Calculated properties

We ran r2SCAN+rVV10 on LiAlSiS4 (space group Pc) and found that its calculated band gap is 3.80 eV.
When T2-MgAl2C2 (space group P-3m1) is calculated with r2SCANh, the calculated band gap is 2.64 eV.